When Ca3Ge2Cl12 (C2/m) is calculated with r2SCAN+rVV10, the theoretical energy gap is 4.0 eV. When As4 O12 Si3 (C2) (gap: HSE06) is calculated with the Bethe-Salpeter equation (on r2SCAN's bands, from HSE06's gap), the excitation energy of the lowest bright exciton (using the HSE06 band gap) is 3.76 eV. We ran DFT (r2SCAN) on the (001) surface of BaIn2Se4 (Fddd) and found that its specific surface energy is 0.4 J m⁻². When Li2 O2 Ti1 (P21/m) is calculated with DFT (r2SCAN), the density is 3.60 g/cm3 and the cohesive energy of the solid is 4.89 eV per atom. When WBO3 (R-3c) (temperature: 300) is calculated with hybrid DFT (HSE06) (remark: without scattering by spins), the lattice contribution to the thermal conductivity at 300 K, maximum over all directions (Boltzmann transport, HSE06) is 28.73 W/m·K, the average isotopically pure lattice thermal conductivity at 300 K (BTE, HSE06) is 29.12 W/m·K, the HSE06 lattice thermal conductivity in the a direction at 300 K from the phonon BTE is 28.73 W/m·K, the κL along b at 300 K (BTE, HSE06) is 28.73 W/m·K and the BTE-predicted c-direction phonon thermal conductivity κph at 300 K in HSE06 is 28.31 W/m·K. We ran r2SCAN+U with independent particles and r2SCAN+U's gap, at long wavelengths on Cr3 O12 Rh2 (Pbcn) and found that its independent-particle birefringence Δn in the long-wavelength limit is 0.224 and its static refractive index in the independent-particle approximation is 3.05. When the (102) surface of famatinite InGa3As4 is calculated with r2SCAN+rVV10, the VBM depth below vacuum is 5.2 eV. We ran DFT (r2SCAN) on the (11-20) surface of LaInSn3Se5 (R3m) (remark: perhaps lowered by a distortion) and found that its specific surface energy is 0.4 J m⁻². We ran the Boltzmann equation for a metal (r2SCAN, scaled by Ziman's formula, with PBEsol's spin-orbit correction) on ScHfN2 (P4/mmm) (spin-orbit: if heavy) and found that its phonon-limited resistivity at 77 K from the Ziman formula (r2SCAN, including any spin-orbit correction) is 0.79 μΩ·cm. We ran the Boltzmann equation for a metal (on r2SCAN's electron-phonon coupling, with PBEsol's spin-orbit correction) on N4 Nb3 Re2 (P63/mmc) (spin-orbit: if heavy) and found that its phonon-limited electrical resistivity at 300 K (r2SCAN, including any spin-orbit correction) is 34.54 μΩ·cm, its minimum over directions of the phonon-limited resistivity ρ at 300 K (r2SCAN, with SOC correction if any) is 29.62 μΩ·cm, its resistivity anisotropy ρ_max/ρ_min (r2SCAN, with any spin-orbit correction) is 1.74, its r2SCAN electron mean free path at 300 K, including any spin-orbit correction is 9.9 nm, its Drude transport lifetime τtr at T = 300 K is 16.8 fs and its r2SCAN resistivity of a square wire of width 8 nm at 300 K, including any spin-orbit correction is 47.7 μΩ·cm. When Bi4 Pb7 Se2 Te11 (C2/m) is calculated with r2SCAN+rVV10, the density is 7.86 g/cm3, the energy relative to competing phases is 26 meV/atom and the cohesive energy of the solid is 3.11 eV per atom. When Br1 I1 Pd1 (P41212) is calculated with DFT (r2SCAN), the density is 5.59 g/cm3, the energy relative to competing phases is -3 meV/atom and the cohesive energy of the solid is 2.59 eV per atom. We ran r2SCAN+U on the (100) surface of Mg1 Ni1 O9 P2 Ti1 (Pnma) (remark: perhaps lowered by a distortion) and found that its specific surface energy is 2.3 J m⁻². We ran DFT (r2SCAN) on Cu3 Fe5 Sb2 Sc3 Sn4 Ti3 (P3m1) and found that its total magnetic moment per atom is 0.0 μB/atom. When the (10-17) surface of K1 Pr1 S2 (R-3m) is calculated with r2SCAN+rVV10, the specific surface energy is 0.6 J m⁻². When C6 Na1 (P6/mmm) is calculated with DFT (r2SCAN), the electrical resistivity at 300 K is 9 μΩ·cm.